Calculated properties

## NiAs-type TiSe in P63/mmc
GGA-PBEsol results
DOS within ~0.4 eV of EF: 0.606 states/eV per atom

## monoclinic zirconium cobalt nickel germanide Zr2CoNiGe2 in P21/c, monoclinic, m/n superlattice, m = 2, n = 2
HSE06 hybrid DFT results
calculated band gap: 0.00 eV

## tetragonal iron cobalt zinc silicide FeCoZnSi in P4/mmm, tetragonal, m/n superlattice, m = 1, n = 1
GGA-PBEsol results
ΔHf: -0.36 eV per atom

## W2CoIr in Pmma, 2 + 2 superlattice
r2SCAN meta-GGA results
mean atomic volume: 14.0 Å³ per atom

## orthorhombic YZrCoNiAl in Pmm2, orthorhombic, m/n superlattice, m = 1, n = 1
PET-OMat-S (machine-learned potential) results
mean atomic volume: 17.3 Å³ per atom

## rhombohedral strontium cobalt germanide Sr2CoGe in R3m, rhombohedral
PET-OMat-S (machine-learned potential) results
mean atomic volume: 31.6 Å³ per atom

## TiPtIn in P63/mmc
DFT-LDA results
calculated band gap: 0.00 eV

## triclinic Ag2SnAsS4 in P1, triclinic
MS1 results
DOS within ~0.4 eV of EF: 0.371 states/eV per atom